DFT results

## BH₂N(CH₃)₂* → N(CH₃)₂* + BH₂* on Mo(110)
harmonic transition-state theory on rev-vdW-DF2 results
remark: this method missed its lab check on barriers
lg(k_fwd/s⁻¹) at 200 °C: 1.8
lg(k_fwd/s⁻¹) at 300 °C: 4.0
lg(k_fwd/s⁻¹) at 400 °C: 5.5
log10 of the reverse rate coefficient in s⁻¹ per surface site at 300 °C, for unit coverages of the reacting species: 5.1
base-10 logarithm of the reactive sticking coefficient at 300 °C: 0.0

## Mg and Hf co-doped wurtzite AlN (16.7% and 16.7% of cation sites, respectively), (0001) film at -3% biaxial strain, one quasi-random Al32Mg8Hf8N48 cell
LDA results
remark: not checked against measurements
static relative permittivity ε_r normal to c at constant strain: 9.16
static dielectric tensor component ε_33 at fixed strain: 11.18

## Si(100)-(2×1) slab fully F-capped at the dimers, one F per dimer atom, etch step (*Si)2(*SiF)GeF → the surface without it + GeF2(g) (GeF2 leaving, with its neighbour's F; Ge in place of the reacting Si atom), 1.18 nm² cell
r2SCAN+rVV10 results
remark: the saddle covers only part of the step; the saddle may be that of another motion
zero-point correction to the activation barrier: -0.12 eV

## formation of the Cl⁺ fragment ion from gaseous GaClI₂⁺ by neutral loss of GaI₂
ωB97M-V//ωB97X-D3(BJ) results
remark: not checked against measurements
dissociation energy (T = 0 K): 7.34 eV

## gas-phase reaction SiMe3(NC4H8) + HF → SiMe3F + pyrrolidine, NC4H8: pyrrolidino
transition-state theory on PBE0-D3(BJ) results
remark: not checked against measurements; the barrier from the reactants' complex may be much higher
log10 of the rate per molecule in s⁻¹ at a co-reactant partial pressure of 100 Pa and 200 °C: 1.0
log10 of the rate per molecule in s⁻¹ at a co-reactant partial pressure of 100 Pa and 300 °C: 1.2
log10 of the rate per molecule in s⁻¹ at a co-reactant partial pressure of 100 Pa and 400 °C: 1.3

## C54 Si₂Ti, Sc_Ti
PBEsol results
remark: not checked against measurements
V_rel: 6.3 Å^3
rate of change of formation energy with (001) in-plane biaxial tensile strain: -86 meV/%
strain derivative of the defect formation energy under uniaxial tension along [100]: -38 meV/%

## β-Ga₂O₃ (C2/m, no. 12), V_Ga-Ge_Ga associate, charge -1, spin 1/2, on the Ga site with 4 O at a mean 1.84 Å and the Ga site with 4 O at a mean 1.84 Å, about Cs symmetry, nucleus: Ga with 4 O at 1.83 to 1.87 Å, 4.14 Å from the atom with the most spin, mean of 2 alike
r2SCAN on HSE06 geometries results
remark: this charge is never the stable one; the sign means little, as η is near 1
⁶⁹Ga quadrupolar coupling constant C_Q: 15.7 MHz

## Ir (Fm3̄m, no. 225), in tension along [100], other stresses relaxed
r2SCAN results
remark: past the first instability in r2SCAN
effective elastic modulus of the slowest sound wave at tensile strain ε = 12.5%: 93.2 GPa
effective elastic modulus of the slowest sound wave at tensile strain ε = 15%: 62.3 GPa
effective elastic modulus of the slowest sound wave at tensile strain ε = 17.5%: 28.7 GPa

## amorphous In-Ga-Zn oxide (In:Ga:Zn = 2:1:1), Zn atom (bonded to 4 O at 1.96 to 2.06 Å), defect-free, quenched sample 5
LAK on r2SCAN geometries results
remark: such values missed their lab check; a learned potential made the glass
⁶⁷Zn NQCC (C_Q): -12.6 MHz

## reaction Rh(C2H4)2(Cp)* + O* → Rh(cyclo[CCHCHCHCH])(C2H4)2* + OH* on Rh(111) precovered with 10.2 O per nm², 1.57 nm² cell
optB88-vdW//rev-vdW-DF2 results
remark: the same calculation in rev-vdW-DF2 missed its lab check on clean surfaces' barriers; includes a transfer of charge that depends on the cell, and is probably overstated
activation barrier from reactants adsorbed at infinite separation: 1.26 eV

## (110) face of rutile TiO₂ without adsorbates, etch step Cl2(g) → Cl (on 1 O) + Cl (on 1 Ti) (Cl2 breaking its Cl-Cl bond), 1.15 nm² cell
r2SCAN+rVV10 results
remark: sensitive to the slab's thickness
ZPVE correction to the activation barrier from the adsorbed state: -0.02 eV
zero-point energy correction to the transition-state energy, relative to the separated reactants: 0.00 eV
ZPE correction to the adsorption energy before reaction: 0.03 eV
zero-point contribution to the reaction energy, referenced to the separated reactants and taken to the product: 0.02 eV

## reaction Ti(CH3CH(CH2)CH3)CpCl2* → TiCpCl2* + CH3CH(CH2)CH3* on Al-terminated Al3Ti(110)
harmonic transition-state theory on r2SCAN+rVV10//rev-vdW-DF2 results
remark: the same calculation in rev-vdW-DF2 missed its lab check on barriers; may include the slab's own magnetism; the saddle is mainly another motion than the bond's breaking
lg(k_fwd/s⁻¹) at 200 °C: 6.6
lg(k_fwd/s⁻¹) at 300 °C: 7.8
lg(k_fwd/s⁻¹) at 400 °C: 8.6
log10 of the reverse rate coefficient in s⁻¹ per surface site at 300 °C, for unit coverages of the reacting species: -1.3

## reactant complex of the gas-phase ligand exchange MoCp(CO)2(NO) + AlCl3 → MoCl(CO)2(NO) + AlCpCl2, singlet
PBE0-D3(BJ)//ωB97X-D3(BJ) results
remark: not checked against measurements
298 K enthalpy referenced to the isolated reactants: -72.1 kJ mol⁻¹

## trigonal Te (P3₁21, no. 152), Cuᵢ
DD-RSH-CAM results
remark: a lower state may be missing; this method missed its lab check
highest stable charge state: 1 e
minimum stable charge q_min: 0.00 e

## (101) surface of α-cristobalite SiO₂ with 4.9 Q³ silanols/nm², band of the Si-O stretch of OH bonded to Si (mixed with the motion of the slab's own bonds; one mode per cell) at the reacting site after the step O-Hf(C5H5)(NMe2)2* → O-HfH(C5H5)(NMe2)* + MeN=CH2 (earlier: HfCp(NMe2)3 binds at O-H and loses NMe2 as HNMe2), 1.6 nm² cell
r2SCAN+rVV10 results
remark: not checked against measurements; the product may have lower forms
I_IR per cell (E ⊥ surface): 57 km/mol

## HfN (Fm-3m), Zn on Hf's site, rich limits set by the pure elements or spontaneous vacancies, ignoring other compounds
RPBE on r2SCAN geometries results
remark: not checked against measurements
solution energy of Zn under Hf-rich conditions, relative to bulk Zn: 2.74 eV
solution energy of Zn under N-rich conditions, relative to bulk Zn: 1.97 eV

## H interstitial defect in amorphous In₂O₃, charge -1, with H bonded to In at 1.89 Å, In at 1.90 Å, and 2.42 Å from the nearest O
r2SCAN results
remark: a learned potential made the glass; this method's wavenumbers just missed their lab check
ω_max of H (harmonic): 1421 cm⁻¹
Bader charge of the hydrogen atom: -0.44 e

## bare Cu(111), Si atom (bonded to 3 O and C) of intact adsorbed Si(nPr)(OMe)3, coverage 0.67 per nm²
r2SCAN+rVV10 results
shortest Si–O bond: 1.62 Å
largest bond length d(Si–O): 1.66 Å
bond length d(Si-C): 1.84 Å
height along the surface normal, measured from the adsorbate-free slab's topmost heavy atom: 3.4 Å

## otherwise H-covered 4H-SiC(0001) with bilayer steps, reaction C2H4(g) → C2H4* (addition to dangling bonds; one C atom bonds to each site) at an atom of a step's edge and the lower terrace's nearest (bare C and bare Si), 2.62 nm² cell
HSE06-D3(BJ)//r2SCAN+rVV10 results
remark: r2SCAN+rVV10 missed its lab check on barriers
E_a from the adsorbed state: 0.08 eV
ΔE‡ measured from the infinitely separated reactants: -0.23 eV
reverse barrier: 3.95 eV
energetic span of the reaction path (largest rise from any state to a later one): 0.08 eV

## surface-bound H₂O on (210)-oriented HfSi (silicon termination, axial lengths b < c < a)
RPBE//rev-vdW-DF2 results
remark: the same calculation in rev-vdW-DF2 missed its lab check on binding energies
harmonic Gibbs free energy of adsorption at 10 Pa and 200 °C: 0.50 eV
harmonic Gibbs free energy of adsorption at 10 Pa and 300 °C: 0.72 eV
harmonic Gibbs free energy of adsorption at 10 Pa and 400 °C: 0.93 eV

## an isolated pair of neutral O and P atoms, lowest electronic state found, classical scattering by the repulsive part of the potential, by centre-of-mass energy
scalar-relativistic PBE0 results
remark: not checked against measurements
cross section for momentum transfer at an energy of 100 eV: 2.01 Å²
cross section for momentum transfer at an energy of 300 eV: 1.13 Å²
cross section for momentum transfer at an energy of 1000 eV: 0.463 Å²
cross section for momentum transfer at an energy of 3000 eV: 0.183 Å²

## amorphous indium gallium oxide (2:1 In:Ga) with one O replaced by N
HISS results
remark: a learned potential made the glass; not checked against measurements, and a related check on crystals missed; a single hole may be bound too weakly
standard deviation over sites of the effective correlation energy U: 0.76 eV

## cobalt–yttrium neutral-atom pair in isolation, lowest electronic state found, relative to the separate atoms
scalar-relativistic ωB97M-V results
remark: not checked against measurements
interaction energy at a separation of 1.2 Å: 34.04 eV
interaction energy at a separation of 1.3 Å: 19.22 eV
interaction energy at a separation of 1.4 Å: 10.26 eV
interaction energy at a separation of 1.5 Å: 5.002 eV
interaction energy at a separation of 1.6 Å: 2.051 eV
interaction energy at a separation of 1.8 Å: -0.208 eV

## amorphous In-Zn oxide (In:Zn = 1:2), O atom (bonded to 1 In and 3 Zn; 3.92 Å from the defect) at interstitial H (charge +1; as a hydroxyl; nearest metals Zn at 2.5 Å, Zn at 2.6 Å, In at 2.6 Å, In at 2.6 Å and Zn at 2.8 Å)
r2SCAN results
remark: such values missed their lab check; a learned potential made the glass
oxygen-17 quadrupolar coupling C_Q: 1.84 MHz
asymmetry parameter η of the electric field gradient tensor: 0.43